Cu2HgSnSe3S (space group Cm), neutral selenium-site vacancy
functional: r²SCAN
M_tot(with vacancy) − M_tot(pristine): 0.00 Bohr magnetons

RhZr24O47 (space group P1), neutral O vacancy
functional: GGA-PBEsol
M_tot(with vacancy) − M_tot(pristine): -2 Bohr magnetons